Computed values

Ca2Ag, (10-10) film, about 7 Å thick / optB86b-vdW / calculated band gap 0.00 eV